| Compound | Theory | Remark | Surface exchange barrier [eV] |
|---|---|---|---|
| isolated Mo adatom on Al(111) whose top layer contains Ru at a fraction of 1/4 | r2SCAN+rVV10 | not checked against measurements; the adatom is metastable, as it's lower once it enters or rearranges the surface; a lower route may have been missed; the adatom is partly embedded, or the surface buckles under it; functionals disagree on its spin; the added element's arrangement is assumed | 0.678 |